DFT results

We ran PBE on the Cs₂TiBrICl₄ (100) surface (space group I4mm) (t_film = 14.8 Å) (remark: doubtful: it includes the strain energy of another functional's geometry) and found that its specific surface energy is 0.03 J m⁻².